Simulation summary

* monoclinic Li$_8$Te$_3$SeO$_{16}$ (P2, no. 3): SCAN mixing enthalpy with respect to P4122 Li$_2$TeO$_4$ and P4122 Li$_2$SeO$_4$ 4.978 meV atom⁻¹